## zincblende GeSi in F-43m, cubic, fluorine-for-germanium substitution
r2SCAN with HSE06 band edges results
remark: unreliable, as a larger cell changes the relaxation energy greatly
mean energy of the phonons coupled to hole capture by a centre of charge -1: 24 meV